Simulation summary

GGA-PBEsol run on tetragonal NbRuCo2 in P4/mmm, #123 finished: atomic volume = 12.5 Å^3/atom
GGA-PBEsol run on trigonal YSc4InN6 in P3m1, #156 finished: c13 = 98.91 GPa, c33 = 390.6 GPa, c44 = 117.5 GPa, isotropic Poisson ratio (VRH) = 0.228, aggregate compressional wave velocity VP = 8.295 km s⁻¹, transverse acoustic velocity vT in polycrystalline form = 4.923 km s⁻¹
mBJ run on SrCdWMoO8 in I-4 (remark: doubtful) finished: hole effective mass (harmonic mean over directions) = 2.961 m_e
GGA-PBEsol run on rhombohedral Na3Sc2AlSb3H3 in R3, #146 finished: E_f = -0.33 eV per atom